compound	symmetry	case	functional	remark	result
In₂Pt	Fm3̄m	r2SCAN structure	r2SCAN with spin–orbit coupling + Boltzmann transport with a constant mean free path	the same calculation in r2SCAN missed its lab check	Hall carrier density at 295 K from the absolute value of the average Hall coefficient 9.25 ×10²² cm⁻³; Hall-effect mobility at 295 K per nm of carrier mean free path 0.689 cm2/V·s
alpha-Al2O3	R-3c	Ru on Al's site, net spin 2 μB at charge +1 and 1 μB at charge 0	HISS + one-dimensional multiphonon theory with HSE06 coupling	from an extrapolated curve; depends on where the coupling is taken; such values missed their lab check badly, and real capture can be far faster	hole capture cross section by direct multiphonon emission at 300 K for the defect in charge state 0 4.1e-22 cm²
rutile TiO₂ codoped with 1 Al_Ti and 1 Ta_Ti per 8 f.u.	-	lowest arrangement found, (110) film clamped to the lattice of IrO2, space group Cm, the ideal rutile cell's axes a ≤ b	r2SCAN+rVV10	not checked against measurements; for one orientation of the dopants; undoped rutile TiO2 comes out much too soft; includes local shifts around the defects	average polar displacement of Ti along a 0.039 Å; mean polar displacement Δ_Ti along b 0.039 Å; average polar displacement of Ti along c 0.139 Å
zincite (OZn)	-	Nb_Zn, charge +3, no free-carrier scattering, 1e20 defects/cm³	r2SCAN + T-matrix and Boltzmann transport	this method missed its lab check on dopants that give free carriers; the defect's scattering is probably a little low; the change in the bonds probably reaches beyond the atoms calculated; the longest shear waves are probably too slow	average rate of phonon scattering by defects at 0.5 THz from bond-stiffness changes alone 0.52 ns⁻¹; average rate of phonon scattering by defects at 1 THz from bond-stiffness changes alone 4.9 ns⁻¹
bare Cu(111)	-	reaction Hf(NMe2)4 → C8H23HfN4* + H* (by C-H scission; Hf(NMe2)4 = tetrakis(dimethylamido)hafnium) at a full inhibitor layer of methanethiol (bound by MeSH → CH3S* + ½ H2; 6.1 per nm²), less one molecule per cell,, 1.48 nm² cell	rev-vdW-DF2//r2SCAN+rVV10	not checked against measurements; a product has no bond to the surface, and might desorb; the inhibitors move aside, over an unknown barrier	ΔE_rxn (separated reactants → adsorbed products) 0.16 eV
the aqueous reaction H2O2 + Ga(OH)2(NH2)(H2O) → Ga(OH)2(ONH2)(H2O) + H2O	-	undissociated molecules at 1 mol/L in pure water, no explicit solvent	ωB97M-V/C-PCM//B3LYP-D4	checked against only a few measurements	reaction Gibbs energy Δ_rG at 25 °C -82.7 kJ/mol
polar orthorhombic (Pca21) ZrO2 with Si on 6.25% of the cation sites	-	(111) film at +1% biaxial strain, one quasi-random Zr30Si2O64 cell	GGA-PBEsol	not checked against measurements; the polar phase is strongly distorted	calculated bandgap (counting any defect levels) 3.74 eV
SiO2 on Si(001)	-	O atom (bonded to 1 P at 1.61 Å and 1 Si at 1.62 Å with an angle of 143°; bonded to the added P; 4.2 Å into the amorphous SiO2 from the interface) at a Si dangling bond (backed by three O) with P in place of the Si (charge 0; 3.1 Å into the amorphous SiO2 from the interface) in a stack	HSE06 ΔSCF	atoms' shifts narrowly missed their lab check; one small model of the interface	O 1s chemical shift from the average binding energy in the bulk-like region of the amorphous SiO₂ in the absence of the defect -0.23 eV
amorphous SiO2 with 4.1 OH per nm²	-	tetrakis(ethylmethylamido)hafnium adsorbed on a full inhibitor layer of bis(dimethylamino)dimethylsilane (bound by SiMe2(NMe2)2 + H* → SiC4H12N* + C2H7N; 2.1 per nm²), 1.45 nm² cell, gas at 10 Pa	transition-state theory on r2SCAN+rVV10	not checked against measurements; one patch of a glass that a learned potential made; the slab has a lower form; with estimated vibrations	log10(equilibrium coverage) of the molecularly adsorbed species at 250 °C, as a fraction of sites and with reactions neglected -9.9
reaction RuCl2(CO)3(g) + H2(g) → Ru(s) + 3 CO(g) + 2 HCl(g)	-	-	CCSD(T) with measured sublimation enthalpies	-	reaction enthalpy at 298 K 0.92 eV
Σ51 (551)[1-10] symmetric tilt grain boundary in fluorite NiSi2	-	-	r2SCAN meta-GGA	-	shortest Ni–Ni interatomic distance 2.96 Å; minimum Ni-Si distance 2.23 Å; shortest Si–Si interatomic distance 2.34 Å
reaction 2 Ru(Me-amd)2(CO)2(g) + 3 SiH2I2(g) → Ru2Si3(s) + 4 CH3NCCH2(g) + 4 HCN(g) + 4 CO(g) + 9 H2(g) + 3 I2(g)	-	Me-amd: N,N'-dimethylacetamidinate	CCSD(T) with measured sublimation enthalpies and rev-vdW-DF2's formation energy of the solid	-	reaction enthalpy at 298 K 14.78 eV
IrLa₄Mg	F4̄3m	r2SCAN structure	r2SCAN + Boltzmann transport with a constant mean free path	this method missed its lab check; the bands' parts of the mean Hall coefficient nearly cancel, so unequal scattering could change even its sign	295 K ordinary Hall coeff. (low field, − for electrons, + for holes) -5.68 ×10⁻¹⁰ m³/C
GaInO₄Zn	P2/m	nearest-neighbor N_O–Li_Zn pair, Ga and Zn ordered in rows, charge +1, spin 1/2, on the O site with 2 Ga and 2 Zn at a mean 2.03 Å, about C1 symmetry, nucleus: O with 1 N at 1.35 Å and 1 In at 2.16 Å, 1.35 Å from the atom with the most spin	PBEsol on HSE06 geometries	this charge is never the stable one	isotropic hyperfine parameter a for ¹⁷O -15.3 MHz; anisotropic part b of the ¹⁷O hyperfine interaction (A∥ = a_iso + 2b) -56.5 MHz; ¹⁷O C_Q -10.8 MHz; site spin magnetisation (Voronoi-cell integration) 0.340 electrons
GaAs	F-43m	in biaxial tension in (111), equal strains in the plane, free along its normal	r2SCAN meta-GGA	-	average in-plane true stress at 24% biaxial strain 12.6 GPa
Mo3Si	Pm-3n	H migration by the interstitial mechanism	r2SCAN+rVV10 on rescaled r2SCAN geometries	not checked against measurements	migration barrier for 3D diffusion without ZPE correction 0.35 eV; E_m for 3D diffusion (incl. r2SCAN ZPE) 0.28 eV
(100)-oriented Si₀.₅Ge₀.₅ with every surface dimer passivated as Si–OH and Ge–H, on alternate sides of the dimer row	-	etch step (*Ge)2(*GeH)Si(OH) + HF(g) → (*Ge)2(*GeH)SiF + H2O(g) (HF replacing OH), at the Si that starts bonded to O at 1.66, Ge at 2.39, Ge at 2.39 and Ge at 2.46 Å, whose 1.66 Å bond breaks, 1.22 nm² cell	rev-vdW-DF2//r2SCAN+rVV10	not checked against measurements; one random arrangement of the alloy	reactant adsorption energy (negative if bound) -0.66 eV; net energy change from isolated reactants to isolated products -0.39 eV; reaction energy from separated reactants to adsorbed products -0.82 eV; desorption energy of the gas-phase product 0.43 eV
gaseous styrene	-	-	ωB97M-V//ωB97X-D3(BJ)	-	IP_vert 8.44 eV; adiabatic ionization energy 8.25 eV
gaseous C2F5	-	name: pentafluoroethyl radical	ωB97X-D3(BJ)	-	shortest carbon–fluorine bond length 1.319 Å; largest bond distance r(C–F) 1.343 Å; r(C-C) 1.522 Å
ClF₃ on Si(100)-(2×1) with each dimer atom capped by a single Cl	-	coverage 0.85 per nm², intact	RPBE-D3//r2SCAN+rVV10	not checked against measurements; at best metastable, as a reacted form is lower in r2SCAN+rVV10	ΔE_ads (negative means binding) -0.13 eV
amorphous GaZnO_x (Ga/Zn = 1/2)	-	Ga atom (bonded to 4 O; 3.84 Å from the defect) at interstitial H (charge +1; as a hydroxyl; nearest metals Ga at 2.4 Å, Zn at 2.5 Å, Zn at 2.5 Å, Zn at 2.6 Å and Zn at 2.8 Å)	r2SCAN meta-GGA	such values missed their lab check; a learned potential made the glass; includes a lasting rearrangement of the glass	⁷¹Ga quadrupolar coupling constant C_Q 8.6 MHz; asymmetry parameter η of the electric field gradient tensor 0.40
polar orthorhombic (Pca21) Hf0.5Zr0.5O2 with Be on 9.38% of the cation sites and compensating vacancies on 4.69% of the O sites	-	stress-free, one quasi-random Zr15Hf14Be3O61 cell	GGA-PBEsol	not checked against measurements	unit-cell dimension a 5.223 Å; lattice parameter b 5.003 Å; c-axis length 5.069 Å
4H-CSi	-	nearest-neighbor O_C–C_Si pair, in its lowest form at each charge	r2SCAN meta-GGA	not checked against measurements	relaxation volume (charge state +2, electron reservoir at the VBM) -8.4 Å³; relaxation volume in charge state +2 with the Fermi level at the conduction band minimum -7.7 Å³; slope of defect formation energy vs. (001) biaxial tensile strain, charge state +2, Fermi level at VBM 75 meV/%; lowest slope of formation energy vs. tensile strain among defect orientations, uniaxial stress along [100], charge +2, Fermi level at the valence band maximum -25 meV/%; strain coefficient of the formation energy (tension positive) for uniaxial loading along [100] with free lateral relaxation, most positive over orientations, charge +2, Fermi level at E_V 139 meV/%
h-BN-like AlN constrained to flat layers with 16.7% cation-site B forming continuous columns along [0001]	-	stress-free, Al40B8N48 cell	DFT-LDA	not checked against measurements	unit-cell dimension a 3.174 Å; c-axis length 4.152 Å
the gas-phase reaction SiHMe3 + HF → SiHMe2F + CH4	-	-	PBE0-D3(BJ)	not checked against measurements; the barrier from the reactants' complex may be much higher	one-step barrier height in enthalpy at 298 K with respect to the free reactants 139.7 kJ/mol; ΔS‡ (298 K, 1 bar), one step, relative to separated reactants -136 J/(mol K)
MoF₂ adspecies on the Si termination of Mo₅Si₃(110)	-	-	rev-vdW-DF2	-	d_min(Mo–Si), adsorbate Mo to surface Si 2.43 Å; minimum Mo(ads)-Mo(surf) bond distance 2.89 Å; d_min(F–Mo), adsorbate F to surface Mo 2.11 Å; d_max(Mo-F) within the adsorbate 2.17 Å
one Rh atom on free-standing graphene with a single C vacancy under 4% biaxial tensile strain	-	-	RPBE on r2SCAN+rVV10 geometries	the same calculation in r2SCAN+rVV10 missed its lab check	E_bind at the most favourable binding site, free-atom reference, positive when bound 8.32 eV; energy at the top of the pass-through barrier, relative to the atom far from the sheet -6.09 eV; energy of the most strongly bound site measured from the adatom state on the pristine sheet -7.00 eV; saddle-point energy for permeation through the sheet, relative to an adatom on the pristine sheet -4.77 eV
amorphous Ga2O3	-	O atom (bonded to 2 Ga; 1.97 Å from the defect) at interstitial H (charge +1; as a hydroxyl; nearest metals Ga at 2.4 Å, Ga at 2.5 Å, Ga at 2.8 Å, Ga at 3.3 Å and Ga at 3.3 Å)	r2SCAN meta-GGA	such values missed their lab check; a learned potential made the glass; includes a lasting rearrangement of the glass	electric quadrupole coupling constant C_Q of the O-17 nucleus -6.75 MHz; asymmetry parameter η of the electric field gradient tensor 0.46
wurtzite-structure (B4) CoO(0001) with 5.7 bridging OH per nm², standing in for the native oxide of cobalt	-	reaction [C4H9S]* + Ru(EtCp)2 → EtCp* + [C4H9S]Ru(EtCp) (Ru(EtCp)2 = bis(ethylcyclopentadienyl)ruthenium) at a full inhibitor layer of butanethiol (bound by BuSH + OH* → C4H9S* + H2O; 5.7 per nm²), 1.40 nm² cell, gas at 10 Pa	transition-state theory on rev-vdW-DF2//r2SCAN+rVV10	not checked against measurements; a structure isn't fully relaxed; from a constrained structure, not a true saddle; the final products' energy is unknown; this method nearly closes the oxide's gap; with estimated vibrations	common logarithm of the net per-site reaction rate in s⁻¹ at 150 °C, competition from other reactions ignored -113.3; common logarithm of the net per-site reaction rate in s⁻¹ at 250 °C, competition from other reactions ignored -91.9; common logarithm of the net per-site reaction rate in s⁻¹ at 350 °C, competition from other reactions ignored -77.3
rutile GeO₂	P4₂/mnm	N_O, charge -1, atom: O with 3 Ge at 1.85 to 1.91 Å, 2.5 Å from the defect	r2SCAN meta-GGA	-	ground-state partial charge on oxygen from Bader analysis -1.30 e; Δq_Bader(O) relative to the pristine bulk -0.01 e
monolayer MoS₂ with 11.5 Cl per nm² adsorbed	-	1.40 nm² cell	HSE06//r2SCAN+rVV10	a rebuilt layer, which a real surface needn't reach	slab VBM vs. vacuum -7.31 eV; conduction band edge position of the slab vs. vacuum -6.88 eV
O-deficient site (V_O) with added H close to the a-Al₂O₃/a-InGa₃Zn₂O₈ interface	-	1.1 Å into the amorphous InGa3Zn2O8 from interface 1	HISS	one site in one model; shallow levels aren't counted; the passivant doesn't stay bonded at the defect; includes a wider rearrangement of the stack	stable defect charge from VBM to CBM of amorphous InGa₃Zn₂O₈ 3 e